Computed values

O2 on bare (111)-oriented silver by PET-MAD (a learned potential) → O2 dissociation barrier 0.00 eV, E_ads(O2, dissociative) -2.43 eV
O2 on a monolayer of Os on Ru(0001), with oxygen at 3/4 ML by BEEF-vdW (Quantum ESPRESSO) → O2 dissociation barrier 0.73 eV, E_ads(O2, dissociative) -2.59 eV
O2 on a Zn monolayer on Ir(111) with 1/4 ML of preadsorbed O by PET-MAD (a learned potential) → O2 dissociation barrier 0.00 eV, E_ads(O2, dissociative) -6.49 eV
O2 on a monolayer of Re on Ir(111) at -3.4% strain, with oxygen at 3/4 ML by r²SCAN (VASP) → O2 dissociation barrier 0.44 eV, E_ads(O2, dissociative) -5.28 eV, work function before O2 adsorption 6.30 eV
O2 on bare (110)-oriented niobium by PET-MAD (a learned potential) → O2 dissociation barrier 0.00 eV, E_ads(O2, dissociative) -11.7 eV
O2/Re(0001) with 3/8 ML coadsorbed oxygen (beside the pair) by the mean of r²SCAN and BEEF-vdW → O2 dissociation barrier 0.00 eV, E_ads(O2, dissociative) -6.02 eV, work function before O2 adsorption 5.53 eV
O2 on a one-atom-thick Pt overlayer on Ir(111) with 3/8 ML of O adatoms at sites neighboring the pair by the mean of r²SCAN and BEEF-vdW → O2 dissociation barrier 1.1 eV, E_ads(O2, dissociative) 0.899 eV, work function before O2 adsorption 6.23 eV
O2 on a Cu monolayer on Ni(111) with 1/4 ML of preadsorbed O by PET-MAD (a learned potential) → O2 dissociation barrier 0.00 eV, E_ads(O2, dissociative) -1.65 eV
O2 on Cu(111), with oxygen at 3/8 ML, away from the pair by PET-MAD (a learned potential, free layers: 2, layers: 4) → O2 dissociation barrier 0.00 eV, E_ads(O2, dissociative) -2.23 eV
O2/Al(111) system at 3/4 ML O precoverage by PET-MAD (a learned potential) → O2 dissociation barrier 0.00 eV, E_ads(O2, dissociative) -12.0 eV
O2 on O-precovered 1 ML Os/W(110) (3/4 ML O, -3% strain) by r²SCAN (VASP) → O2 dissociation barrier 0.00 eV, E_ads(O2, dissociative) -4.01 eV, work function before O2 adsorption 6.04 eV
O2 on V(110), bare by PET-MAD (a learned potential) → O2 dissociation barrier 0.00 eV, E_ads(O2, dissociative) -12.7 eV